{"compound": "tetragonal TiAlIr2Co8", "space_group": "P-4m2", "method": "LDA", "computed energy band gap [eV]": 0.00}
{"compound": "monoclinic Si3CSn2", "space_group": "Cm", "system": "(010) slab, film 5.8 angstroms in thickness", "method": "PBEsol", "surface energy per unit area [J m-2]": 1.08}
{"compound": "orthorhombic ScSeCl", "space_group": "Pmmn", "system": "two-dimensional crystal, thickness of 3 layers", "method": "r²SCAN+D3(BJ)", "CBM depth below vacuum [eV]": 4.65}
{"compound": "Ru2Co5", "system": "slab model of the (0001) surface, approximately 14 Å thick, {111} in cubic notation, with iron replacing the outermost ruthenium", "method": "PBEsol", "mean nearest-neighbour (NN) spacing [Å]": 2.448, "out-of-plane distance between the outermost atoms [Å]": 11.76, "nearest-neighbour separation between a substitutional atom and the host film [Å]": 2.474}
{"compound": "hexagonal LaCo2", "space_group": "P6/mmm", "method": "HISS", "near-Fermi-level density of states (DOS, window half-width ≈ 0.4 eV) [states/eV per atom]": 0.444, "spin polarization P close to the Fermi level [%]": -23.17, "maximum atom-resolved spin moment [Bohr magnetons]": 1.890}
{"compound": "cubic RuCu3Al8", "space_group": "Pm-3m", "system": "Li_Cu, 1/6 substitution", "method": "BEEF-vdW", "energy of substitution [eV]": 1.07}
{"compound": "layered perovskite Sr2VO4", "system": "Bi_Sr, 1/10 substitution", "method": "PBEsol", "near-Fermi-level density of states (DOS, window half-width ≈ 0.4 eV) [states/eV per atom]": 0.271, "spin polarization P close to the Fermi level [%]": 71.86, "net magnetic moment of the simulation cell (spin only) [Bohr magnetons]": 5.287, "maximum atom-resolved spin moment [Bohr magnetons]": 0.862}
{"compound": "cubic IrPt3", "space_group": "Pm-3m", "system": "(311) slab, film 11.7 angstroms in thickness", "method": "HSEsol", "remark": "doubtful: it includes the strain energy of another functional's geometry", "surface energy per unit area [J m-2]": 2.44}
{"compound": "monoclinic ScInAlN3", "space_group": "C2/c", "system": "(010) slab, film 9.3 angstroms in thickness", "method": "HSE06", "computed Eg^dir [eV]": 0.690}
{"compound": "orthorhombic ScRh4Ga3", "space_group": "Pmmm", "system": "neutral C_i, 32-atom simulation cell, with respect to the elemental phases", "method": "HSE06", "remark": "doubtful: it includes the strain energy of another functional's geometry", "defect formation energy [eV]": 3.80}
{"compound": "In2AsSb", "space_group": "C2/m", "system": "(010) surface, 10.1 Å film", "method": "LDA", "remark": "doubtful: it includes the strain energy of another functional's geometry", "surface energy per unit area [J m-2]": 0.57}
{"compound": "InGa3Te3Se", "space_group": "P3m1", "system": "S substituting for Se, 1 in 4", "method": "r²SCAN+D3(BJ)", "length of lattice vector a [Å]": 4.049, "c-axis lattice parameter [Å]": 17.01, "⟨d⟩ from the doped site to its 3 NNs [Å]": 2.552, "ΔV/V (per-atom volumes) [%]": -0.622}
{"compound": "rhombohedral CoCu5Sn6", "space_group": "R-3", "system": "Mn_Cu (site 1 of 3), 1/20 substitution", "method": "HISS", "near-Fermi-level density of states (DOS, window half-width ≈ 0.4 eV) [states/eV per atom]": 0.281, "maximum atom-resolved spin moment [Bohr magnetons]": 4.095}
{"compound": "orthorhombic Ti2RuCoSi2", "space_group": "Pmn2_1", "system": "(100) slab, film 3.8 angstroms in thickness", "method": "PBEsol", "E_vac − EF [eV]": 4.14}
{"compound": "Li2SeO4", "space_group": "P4122", "method": "DD-PBE0", "computed energy band gap [eV]": 4.91}
{"compound": "HfZr2C3", "system": "slab model of the (10-10) surface, film thickness ~11 Å, {211}-oriented with respect to the parent cubic axes", "method": "v2-sregTM", "E_vac − EF [eV]": 3.63}